## TiNbZn [Fmm2]
r²SCAN results
maximum sphere-projected spin moment: 0.61 μ_B